DFT results

According to r2SCAN, triclinic Hg₂Mo₂O₇ (P1̄) (temp. 300 K) has a median MFP of heat-carrying phonons of 10 nm, a median phonon group velocity (heat-carrying modes) of 1.9 km/s and a τ_median of heat-conducting phonons of 7.2 ps. According to r2SCAN, orthorhombic AuScO₃ (Cmmm) has a static dielectric constant κ of 16. According to r2SCAN, corderoite (Hg₃S₂Cl₂) (remark: signs depend on the cell's orientation) has a d14 coefficient for second-harmonic generation of -0.34 pm/V. According to r2SCAN, tetragonal Na₂LiBe₂F₇ (P4̄2₁m) (remark: without LO-TO splitting) has a top zone-centre optical mode of 929 cm-1.